{"compound": "wurtzite GaN", "system": "complex of an iron substitutional on gallium and an arsenic substitutional on nitrogen, charge -1, spin 2, about C1 symmetry, nucleus: Ga with 4 N at 1.90 to 1.96 Å, 3.26 Å from the atom with the most spin", "method": "hybrid DFT (HSE06)", "⁶⁹Ga quadrupolar coupling constant CQ [MHz]": -14.5, "quadrupolar asymmetry parameter ηQ": 0.43, "spin-up minus spin-down electron count in the atom's Voronoi cell [electrons]": 0.006, "PAW-sphere s spin population of the atom [electrons]": 0.002, "Np↑ − Np↓ in the atom's PAW sphere [electrons]": 0.002, "Nd↑ − Nd↓ in the atom's PAW sphere [electrons]": 0.002}